Computed values

formula; case; theory; remark; result
low-cristobalite SiO2(101) carrying 4.9 single (Q³) SiOH groups per 100 Å²; "reaction Ta-O-H* + TiCl4 → Ta-O-TiCl3* + HCl (next cycle's ligand exchange; following O-H* + TaCl5 → O-TaCl4* + HCl and then O-TaCl4* + H2O → O-TaCl3(OH)* + HCl and then O-TaCl3(OH)* + H2O → O-TaCl2(OH)2* + HCl and then O-TaCl2(OH)2* + H2O → O-TaCl(OH)3* + HCl and then O-TaCl(OH)3* + H2O → O-Ta(OH)4* + HCl; the grafted Ta is bonded to one O and one OH of the surface), 1.63 nm² supercell"; transition-state theory on rev-vdW-DF2//r2SCAN+rVV10; r2SCAN+rVV10 missed its lab check on barriers; "log10(r/s⁻¹) per free site from the gas at 1 Torr and 300 °C 4.3; log10(r/s⁻¹) per free site from the gas at 1 Torr and 400 °C 3.8; base-10 logarithm of the forward reaction rate constant (s⁻¹) from the adsorbed complex at 100 °C 3.9; base-10 logarithm of the forward reaction rate constant (s⁻¹) from the adsorbed complex at 200 °C 5.8; base-10 logarithm of the forward reaction rate constant (s⁻¹) from the adsorbed complex at 300 °C 7.1; base-10 logarithm of the forward reaction rate constant (s⁻¹) from the adsorbed complex at 400 °C 8.0"
β-Si3N4(10-10) surface with 4.5 NH2/nm² and 4.5 NH/nm²; reaction N-H* + WF6 → N-WF5* + HF (first ligand exchange), 1.32 nm² supercell; transition-state theory on RPBE//r2SCAN+rVV10; "r2SCAN+rVV10 missed its lab check on barriers; other bonds change too"; "log10(r/s⁻¹) per free site from the gas at 1 Torr and 200 °C -8.4; log10(r/s⁻¹) per free site from the gas at 1 Torr and 300 °C -6.8; log10(r/s⁻¹) per free site from the gas at 1 Torr and 400 °C -5.7"
otherwise H-covered Ge(001) with a (2×1) reconstruction; "reaction Ge2H6(g) → GeH3* + GeH3* (dissociative adsorption; GeH3 goes to the Ge atom and GeH3 to the P atom) at the two atoms of one dimer (bare Ge and bare P), 2.56 nm² surface cell"; transition-state theory on rev-vdW-DF2//r2SCAN+rVV10; r2SCAN+rVV10 missed its lab check on barriers; "log10(rate/s⁻¹) per free site from the gas at 1 Torr, 300 °C -1.3; log10(rate/s⁻¹) per free site from the gas at 1 Torr, 400 °C -0.8; log10(rate/s⁻¹) per free site from the gas at 1 Torr, 500 °C -0.4; log10 of the surface reaction rate constant in s⁻¹, starting from the adsorbed state, at 300 °C 7.0; log10 of the surface reaction rate constant in s⁻¹, starting from the adsorbed state, at 400 °C 7.8; log10 of the surface reaction rate constant in s⁻¹, starting from the adsorbed state, at 500 °C 8.4"
bare zinc-blende ZnS(110); etch step HCl(g) → Cl (on 1 Zn) + H (on 1 S), with the surface's Zn-S parted (HCl splitting its H-Cl bond, starting over Zn and S), 1.22 nm² surface cell; transition-state theory on RPBE//r2SCAN+rVV10; "not checked against measurements; a lower path may exist"; "log10(r/s⁻¹) for barrier crossing per vacant site from the gas at 1 Torr and 25 °C -5.0; log10(r/s⁻¹) for barrier crossing per vacant site from the gas at 1 Torr and 250 °C -1.7; log10(r/s⁻¹) for barrier crossing per vacant site from the gas at 1 Torr and 600 °C 0.3"
(111) surface of germanium with one Br atop every top-layer Ge atom; etch step (*Ge)3GeBr + NH3(g) → (*Ge)3Ge(NH2) + HBr(g) (NH3 replacing Br), 1.25 nm² surface cell; transition-state theory on HSE06-D3(BJ)//r2SCAN+rVV10; "r2SCAN+rVV10 missed its lab check on barriers; a higher saddle may lie on the way; other bonds change too"; "log10(rate/s⁻¹) per free site, from the gas at 1 Torr and 25 °C -15.0; log10(rate/s⁻¹) per free site, from the gas at 1 Torr and 250 °C -8.0; log10(rate/s⁻¹) per free site, from the gas at 1 Torr and 600 °C -4.2; log10 of the surface reaction rate constant in s⁻¹ at 25 °C, from the adsorbed state -8.3"
Si(110):H (1 H per top Si); etch step (*Si)(*SiH)2Si• + CH3Cl(g) → (*Si)(*SiH)2SiCl + CH3(g) (the dangling bond taking Cl from CH3Cl), 1.25 nm² surface cell; transition-state theory on r2SCAN+rVV10; "this method missed its lab check on barriers; semilocal DFT tends to lower or remove radicals' barriers"; "log10(r/s⁻¹) for barrier crossing per vacant site from the gas at 1 Torr and 25 °C 2.2; log10(r/s⁻¹) for barrier crossing per vacant site from the gas at 1 Torr and 250 °C 2.6; log10(r/s⁻¹) for barrier crossing per vacant site from the gas at 1 Torr and 600 °C 3.1; log10 k (k in s⁻¹, reaction from the adsorbed state, 25 °C) 9.0; log10 k (k in s⁻¹, reaction from the adsorbed state, 250 °C) 10.4"
H-terminated diamond(111) with a single H on every uppermost C atom; etch step (*C)3CH + HF(g) → (*C)2CHF + *CH (HF breaking the C-C back bond), 0.88 nm² surface cell; transition-state theory on HSE06-D3(BJ)//r2SCAN+rVV10 with a ωB97M-V cluster correction; r2SCAN+rVV10 missed its lab check on barriers; "log10(r/s⁻¹) for barrier crossing per vacant site from the gas at 1 Torr and 25 °C -94.7; log10(r/s⁻¹) for barrier crossing per vacant site from the gas at 1 Torr and 250 °C -52.9; log10(r/s⁻¹) for barrier crossing per vacant site from the gas at 1 Torr and 600 °C -30.6; log10 k (k in s⁻¹, reaction from the adsorbed state, 25 °C) -88.3"
chlorinated (-111)-oriented slab of monoclinic HfO2 with 9.2 × 10¹⁴ chlorine atoms per cm²; ligand transfer Cl* + CF3COOH → CF3COO* + HCl, which hands CF3COO to a top Hf atom (originally bonded to 4 O and 3 Cl), 1.31 nm² surface cell; transition-state theory on RPBE//r2SCAN+rVV10; "r2SCAN+rVV10 missed its lab check on barriers; a lower path may exist; includes the strain of a crowded layer"; "log10(rate/s⁻¹) per free site, from the gas at 1 Torr and 150 °C -18.1; log10(rate/s⁻¹) per free site, from the gas at 1 Torr and 250 °C -14.6; log10(rate/s⁻¹) per free site, from the gas at 1 Torr and 350 °C -12.3"